| Crystal | System | Functional | Remark | Result |
|---|---|---|---|---|
| Al(CH₃)₃* on I-precovered Mo(110), 5.3 I nm⁻² | 1.12 nm² cell | r2SCAN+rVV10//rev-vdW-DF2 | the same calculation in rev-vdW-DF2 missed its lab check on clean surfaces | energy of adsorption (negative = exothermic) -0.54 eV |
| CH₃OH* on O-precovered Ru(0001), 9.8 O nm⁻² | 1.02 nm² cell | RPBE//rev-vdW-DF2 | the same calculation in rev-vdW-DF2 missed its lab check on clean surfaces | energy of adsorption (negative = exothermic) -0.33 eV; adsorption energy relative to that on the clean surface (positive = destabilized) -0.21 eV |